Simulation summary

When a neutral Se vacancy in Be2MgSe3 (Cc) (Wyckoff position 4a at (0.35, 0.4, 0.1), Se-rich limit) is calculated with r2SCAN, the defect formation energy (no ionic relaxation) is 5.01 eV and the variation of the total magnetic moment is 0.0 μB.

We ran r2SCAN on a neutral Tc vacancy in CsCl-type TcV (Tc-rich growth conditions) and found that its defect formation energy (no ionic relaxation) is 3.49 eV and its variation of the total magnetic moment is 0.0 μB.

We ran r2SCAN on a neutral O vacancy in In2Cu2O5 (Pna21) (Wyckoff position 4a at (0.12, 0.19, 0.55), O-rich limit) and found that its defect formation energy (no ionic relaxation) is 3.50 eV.

We ran r2SCAN on a neutral K vacancy in KSbP2O8 (R-3) (K-rich growth conditions) and found that its defect formation energy (no ionic relaxation) is 6.95 eV and its variation of the total magnetic moment is 1 μB.

We ran r2SCAN on a neutral Ca vacancy in Ca2MnIr3Ge4 (P-4m2) (Ca-rich) and found that its defect formation energy (no ionic relaxation) is 3.60 eV and its variation of the total magnetic moment is 0.3 μB.

We ran r²SCAN+rVV10 on a neutral Bi vacancy in Bi4Au3Pr3 (I-43d) (Bi-rich growth conditions) (remark: ends as Au on Bi's site beside a vacancy of Au) and found that its defect formation energy (no ionic relaxation) is 2.75 eV.

We ran r2SCAN on a neutral In vacancy in InPdLa2O6 (P21/c) (In-rich growth conditions) and found that its defect formation energy (no ionic relaxation) is 5.92 eV and its variation of the total magnetic moment is 3 μB.

When a neutral Sc vacancy in Sc3RhSi3 (Pnma) (site 4c at 0.1 0.25 0.42, Sc-rich) is calculated with r2SCAN, the defect formation energy (no ionic relaxation) is 3.48 eV and the variation of the total magnetic moment is -1.5 μB.

We ran r2SCAN on a neutral O vacancy in kyanite (Al2SiO5) (2i, frac. coords. 0.03 0.29 0.05, μ_O at the O-rich limit) and found that its defect formation energy (no ionic relaxation) is 6.91 eV and its variation of the total magnetic moment is 0.0 μB.

When a neutral C vacancy in Al2CTe (I-42d) (C-rich growth conditions) is calculated with r2SCAN, the defect formation energy (no ionic relaxation) is 2.87 eV and the variation of the total magnetic moment is 0.0 μB.

We ran r2SCAN on a neutral Al vacancy in TiAlN2 (P4/mmm) (Al-rich growth conditions) and found that its defect formation energy (no ionic relaxation) is 1.38 eV and its variation of the total magnetic moment is 0.0 μB.

We ran r2SCAN on a neutral Al vacancy in LaAl4 (I4/mmm) (site 4e at 0 0 0.38, Al-rich) and found that its defect formation energy (no ionic relaxation) is 0.76 eV.